DFT results

Q: What does PBEsol give for the cubic lithium sulphide(110) surface (slab thickness = 12.0 Å)?
A: The surface energy is 0.6 J/m².